Computed values

Task: estimate the DFT-r2SCAN result for hexagonal Au6 Ge3 La2 (space group #189).
Answer: B<sub>0</sub> 94 GPa

Task: estimate the r2SCAN+rVV10 result for monoclinic Ba3 P1 S1 (space group #11).
Answer: B<sub>0</sub> 23 GPa